Calculated properties

When the band of the symmetric C-H stretch of CH3 bonded to Si (3 modes per cell) at the reacting site before the step O-SiMe3* + ZrCl4 → O-ZrCl3* + SiMe3Cl (earlier: SiMe3(NMe2) binds at O-H and loses NMe2 as HNMe2) on α-cristobalite SiO2(101) with 4.9 single silanols per nm² (1.6 nm² cell) is calculated with r²SCAN+rVV10 (remark: not checked against measurements), the infrared band strength per cell for out-of-plane polarisation is 2.1 km/mol.

We ran rev-vdW-DF2 on the band of the rock of NH2 bonded to Hf (one mode per cell) at the reacting site before the step N-H* + N-Hf(NH2)3* → (N)2Hf(NH2)2* + NH3 (earlier: HfCl4 binds at N-H and loses Cl as HCl, then NH3 replaces the grafted group's Cl with NH2, releasing HCl (three times)) on β-Si3N4(0001) with surface densities of 6.0 nm⁻² for NH2 and 6.0 nm⁻² for NH (slab model with a cell area of 1.5 nm²) (remark: not checked against measurements; less sure, as it couples to atoms that were held) and found that its infrared band strength per cell for out-of-plane polarisation is 12 km/mol.